Calculated properties

- HfNb2Mo in Fm-3m, (100) surface: r²SCAN surface energy 2.31 J/m²
- BiNiO(AsO4) in No. 2, (10-1)-oriented surface: r2SCAN+U surface energy 0.70 J/m²
- Ti3NbIn2N2 in P3m1, (01-11) surface: r²SCAN surface energy 1.62 J/m²
- La-Sc-Cu compound LaScCu4 in No. 191, (10-13)-oriented surface: r²SCAN surface energy 1.28 J/m²
- iron cobalt germanide Fe4Co5Ge in No. 12, (010)-oriented surface: r²SCAN surface energy 2.40 J/m²
- Bi3GeSe6(110) in No. 36: r2SCAN+rVV10 surface energy 0.33 J/m²
- Sc2AsSe(10-10) in No. 194: r²SCAN surface energy 0.90 J/m²
- AgMg2AlS4 in Pmn21, (120) surface: r²SCAN surface energy 0.56 J/m²
- erbium palladium silicide Er2PdSi3 in No. 191, (21-31)-oriented surface: r²SCAN surface energy 1.51 J/m²
- ScMnSi in P-62m, (11-21) surface: r²SCAN surface energy 1.59 J/m²
- Bi4Cu4W7O29(SO3) in No. 1, (110)-oriented surface: r²SCAN surface energy 0.50 J/m²
- ruthenium iridium boride Ru2IrB2 in No. 127, (211)-oriented surface: r²SCAN surface energy 2.21 J/m²
- scandium hafnium nitride Sc5HfN5 in No. 12, (101)-oriented surface: r²SCAN surface energy 1.43 J/m²
- Zr-Mn-Fe compound Zr2MnFe3 in No. 194, (20-21)-oriented surface: r²SCAN surface energy 2.24 J/m²
- Na4(O2)3(21-31) in No. 9: r²SCAN surface energy 0.36 J/m²
- Ta2W5 in R-3m, (10-14) surface: LDA surface energy 3.81 J/m²